Computed values

According to r2SCAN ΔSCF on r2SCAN+rVV10 geometries, an O atom (in C6H18HfN3O3; bonded to C, O and Hf) of the adsorbed product of the step O-Hf(NMe2)3* + O3 → O-Hf(NMe2)2(NMeCH2-OOOH)* (earlier: Hf(NMe2)4 binds at O-H and loses NMe2 as HNMe2) on HfO2(-111) (monoclinic, hydroxylated, 2.3 terminal OH nm⁻² + 2.3 bridging OH nm⁻²) (at a coverage of 0.76/nm²) (remark: its lab check passed, but had no case like this; the product may have lower forms) has an initial-state part of BE(O 1s) − BE(substrate O 1s) of 2.80 eV.
At the r2SCAN ΔSCF on r2SCAN+rVV10 geometries level, an O atom (in O4Ru; bonded to Ru, and to C of the surface) of reacted RuO4 (turned into CH3O4Ru (with CH3 from the slab, on Si)) on (101) surface of α-cristobalite SiO2 bearing 2.4 trimethylsiloxy and 2.4 OH groups per square nanometer (at a coverage of 0.61/nm²) (remark: not checked against measurements; one of several forms of this termination; other products may be lower) shows an initial-state term of ΔE_B(O 1s) relative to O attached to Ru in RuO4 gas of -1.11 eV.